Simulation summary

PBE0-D3(BJ)/SMD//B3LYP-D4 run on the aqueous cleavage of the Nb-N bond of NbO(OH)2-NHNbO(OH)2 (a cluster model of the oxidised surface of a nitride of Nb) by HF2⁻, 3 further explicit waters, etchant at 1 mol/L, a path on which the metal first binds the new group (remark: this method missed its lab check; the vibrations don't confirm a saddle; the metal has fewer neighbors than in many solids, so may react far more easily than its film; the metal may hold too few waters; ωB97M-V's barriers on metals are below measured ones; forms with a further bridge, which can be much lower, were left out) finished: Gibbs free energy of activation ΔG‡ at 25 °C for the greatest climb from the reactants or any previously reached minimum = 27.9 kJ/mol, log10 of the per-bond transition state theory rate in s⁻¹ at 25 °C in 1 M etchant = 7.9
HISS run on C on Si's site with added F near the interface of nitrided SiO2 on the polar faces of 4H-SiC, nitrided SiO2/4H-SiC interface 1 (Si face, (0001)), 3.2 Å into the 4H-SiC (remark: one site in one model; the same calculation in HSE06 missed its lab check) finished: thermodynamic transition level ε(0/-1) relative to the 4H-SiC valence band maximum = 2.98 eV